Calculated properties

Q: What does ωB97M-V//r²SCAN+rVV10 give for NH3 adsorbed on a full inhibitor layer of acetic acid (bound by AcOH + OH* → C2H3O2* + H2O; 0.7 per nm²) on amorphous SiO₂ with a methylated surface, used as a model of SiOCH, having 2.8 Si-CH₃ and 1.4 OH per square nanometer (1.45 nm² cell) (remark: r2SCAN+rVV10 missed its lab check on layers' densities and losses; one patch of a glass that a learned potential made; the slab may have a lower form)?
A: The ΔE_ads for the molecularly adsorbed state (negative = stable) is -0.31 eV.

Task: estimate the optB88-vdW//r²SCAN+rVV10 result for tetrakis(ethylmethylamido)hafnium adsorbed on a full inhibitor layer of acetic acid (bound by AcOH + NH2* → C2H3O2* + NH3; 4.3 per nm²) on amorphous Si3N4 with 4.3 NH2 and 4.3 NH per nm² (1.16 nm² cell) (remark: not checked against measurements; crowded by its periodic images; one patch of a glass that a learned potential made; the slab has a lower form).
Answer: ΔE_ads for the molecularly adsorbed state (negative = stable) -1.29 eV

Task: estimate the r²SCAN+rVV10 result for tetrakis(dimethylamido)hafnium adsorbed on a full inhibitor layer of 1,2,4-triazole (bound by triazole → C2H3N3*; 3.8 per nm²), less one molecule per cell, on bare Ru(0001) surface (1.57 nm² cell) (remark: not checked against measurements; it binds more strongly between the inhibitors).
Answer: ΔE_ads for the molecularly adsorbed state (negative = stable) -1.06 eV

Q: What does optB88-vdW//r²SCAN+rVV10 give for HfCl4 adsorbed on amorphous HfO₂ with 6.7 OH/nm² (1.19 nm² cell) (remark: not checked against measurements; one patch of a glass that a learned potential made)?
A: The ΔE_ads for the molecularly adsorbed state (negative = stable) is -2.59 eV.

Task: estimate the rev-vdW-DF2//r²SCAN+rVV10 result for benzaldehyde adsorbed on bare W(110) surface (1.13 nm² cell) (remark: this method missed its lab check on desorption).
Answer: ΔE_ads for the molecularly adsorbed state (negative = stable) -4.23 eV